formula, space group, system, functional, remark, total spin magnetic moment of the cell [μ_B], largest local magnetic moment (spin contribution) [μ_B]
TiHfPb2O6, R3m, "Ag-on-Pb substitution (site 2 of 2), 25% Ag doping", GGA-PBE, -, 0.999, 0.333
GeSi7C8, R3m, "N substituting for C (site 2 of 8), 4.17% N", GGA-PBE, doubtful, 0.350, 0.017
TlMgH3, Pm-3m, "Zn-on-Tl substitution, on 1 of 8 sublattice sites", DFT-LDA, doubtful, 0.405, 0.117
Sn2Rb2O3, R-3m, "neutral Sn vacancy, simulation box of 28 atoms", GGA-PBE, "doubtful: the moment doesn't fit the electron count, so bands are partly filled on this k-mesh", 1, 0.065
Mo4S7Se, P3m1, "Br-on-S substitution (site 5 of 7), 3.57% Br doping", PBE+D3(BJ), doubtful, 0.191, 0.048
Mo4Se7S, -, "neutral Mo vacancy (next to 6 Se) in a sheet, simulation box of 36 atoms", GGA-PBEsol, doubtful, 0.500, 0.060
Sn3N4, I41/amd, "In-on-Sn substitution (4-fold site), on 1 of 12 sublattice sites", DFT-LDA, -, 1, 0.091
SiGe, P21, "neutral H interstitial, 32-atom cell", GGA-PBEsol, doubtful, 0.002, 0.000